First-principles data

(010) Cd4HgS4Te surface (#8), slab thickness = 4.2 Å by HISS => calculated minimum direct energy gap 3.147 eV
(110) TiRhCoZn surface (#216), slab thickness = 6.2 Å by HISS => work function 4.23 eV
VIr8 (#139) by DFT-PBEsol (remark: without LO-TO splitting) => top zone-centre optical mode 249 cm^-1
Mn2FeTaO6 (#146), neutral Mn-on-Fe antisite defect, 40 atoms per supercell by MS-B86bl => M_tot per cell 21 μB, maximum spin magnetic moment on a single atom 4.464 μB
Nb6NiAu (#200), neutral Nb monovacancy, 32 atoms per supercell by DFT-HSE06 => density of states within about 0.4 eV of the Fermi energy 0.794 states/eV per atom
ThBrCl (#11), atomically thin sheet, 1-layer slab by r²SCAN+D3(BJ) => density of states within about 0.2 eV of the Fermi energy 0.438 states/eV per atom
Ti2V6C4AsP3 (#8) by DFT-r2SCAN => average distance from P to its 6 nearest neighbors 2.458 angstrom, average distance from As to its 6 nearest neighbors 2.491 angstrom
Nb3B2 (#127), substitutional Br impurity at the B site, 1 out of 12 by HISS => density of states within about 0.4 eV of the Fermi energy 0.224 states/eV per atom
TiAl3-type Pd3In by DFT-HSE06 => density of states within about 0.4 eV of the Fermi energy 0.290 states/eV per atom
Ca2Ir4ZnGa3 (#115), substitutional Al impurity at the Ga site (5-fold site), 6.67% Al doping by DFT (LDA) => density of states within about 0.4 eV of the Fermi energy 0.402 states/eV per atom
(100) Li2AcBS4 surface (#121), slab thickness = 6.3 Å by r²SCAN+D3(BJ)-ATM => electron affinity (EA) 3.86 eV
CuNi5Sb2 (#139) by MACE-MPA-0 (machine-learned potential) => K_0 149 GPa
NaBiHf2O6 (#12), substitutional Lu impurity at the Hf site, 1 out of 6 by DFT-r2SCAN => a-axis length 10.89 angstrom, lattice parameter b 5.744 angstrom, c 5.511 angstrom, avg. dopant–NN distance (5 neighbors) 2.170 angstrom, relative variation of the volume per atom -4.270 %
InAl3P2As2 (#115), substitutional Si impurity at the Al site (next to 2 As and 2 P), 1 out of 12 by r²SCAN+rVV10 (remark: doubtful) => M_tot per cell 0.443 μB, maximum spin magnetic moment on a single atom 0.070 μB
HfTaS2Se2 (#8), atomically thin sheet, 1-layer slab by rVV10 => density of states within about 0.2 eV of the Fermi energy 0.405 states/eV per atom
Cu7Zn (#225), neutral Cu-on-Zn antisite defect, 32 atoms per supercell by DFT-PBEsol => density of states within about 0.4 eV of the Fermi energy 0.296 states/eV per atom